| formula | theory | remark | log10(kf/s⁻¹) at 200 °C, per site at unit coverages | log10(kf/s⁻¹) at 300 °C, per site at unit coverages | log10(kf/s⁻¹) at 400 °C, per site at unit coverages | log10 kb (s⁻¹ per site, unit coverages) at 300 °C |
|---|---|---|---|---|---|---|
| c-[C(C(C)(CH2))CH(O)CHC(C)CHCH]* + O* → c-[C(C(C)(CH2))CH(O)CC(C)CHCH]* + OH* on Ru(0001) | harmonic transition-state theory on optB88-vdW//rev-vdW-DF2 | the same calculation in rev-vdW-DF2 missed its lab check on barriers | -9.2 | -5.2 | -2.4 | 7.7 |